compound, case, theory, remark, areal density of Zr(film)–Cr(electrode) contacts [per nm²], minimum distance between Zr in the film and Cr in the electrode [Å], mean contact distance between the film's zirconium and the electrode's chromium atoms [Å]
"shorted PbZr0.5Ti0.5O3-based FeCAP (P4mm phase, (001) orientation) with Cr(001) electrodes", "16 cation planes thick, ending in (Zr,Ti)O2 below and PbO above, ordered alloy, bcc Cr strained to fit the film, abrupt single-domain model, polarized away from the top interface, at the interface that the polarization points toward", r2SCAN+rVV10, not checked against measurements, 15.7, 2.74, 2.81